First-principles data

crystal; symmetry; case; theory; result
GeSi7; Pm; -; DFT (PBEsol); lowest optical phonon at the zone centre (negative if imaginary) 75.94 cm⁻¹
beta-SnSe; -; biaxial ε∥ = -0.8%, (010) plane; rev-vdW-DF2; lowest optical phonon at the zone centre (negative if imaginary) -34.94 cm⁻¹
IrRu; P4/mmm; -; revPBE; lowest optical phonon at the zone centre (negative if imaginary) 148.0 cm⁻¹
half-Heusler SnPtTi; F-43m; -; r2SCAN meta-GGA; "lowest optical phonon at the zone centre (negative if imaginary) 182.3 cm⁻¹; mean electronic relative permittivity 18.25; long-wavelength refractive index (mean over directions) 4.272; birefringence (extraordinary less ordinary index) 0.000"